Within HSE06 with spin–orbit coupling, holes in Ba9Ge4O [I4/m] is found to have a highest power factor over relaxation time (600 K) of 25 ×10¹⁰ W/(m K² s) and a highest power factor over relaxation time (900 K) of 29 ×10¹⁰ W/(m K² s).
Free carriers (electrons) in LiAlSe₂ [Pna2₁] was studied in HSE06 with spin–orbit coupling, where its highest power factor over relaxation time (900 K) equals 58 ×10¹⁰ W/(m K² s).
Within HSE06 with spin–orbit coupling, free carriers (electrons) in Ba₃Co(CN)₃ [P6₃/m] is found to have a highest power factor over relaxation time (300 K) of 4.8 ×10¹⁰ W/(m K² s), a highest power factor over relaxation time (600 K) of 14 ×10¹⁰ W/(m K² s) and a highest power factor over relaxation time (900 K) of 26 ×10¹⁰ W/(m K² s).
Holes in MgCd4Te5 [R3m] was studied in r²SCAN with spin–orbit coupling, where its highest power factor over relaxation time (300 K) equals 3.7 ×10¹⁰ W/(m K² s), its highest power factor over relaxation time (600 K) equals 11 ×10¹⁰ W/(m K² s) and its highest power factor over relaxation time (900 K) equals 21 ×10¹⁰ W/(m K² s).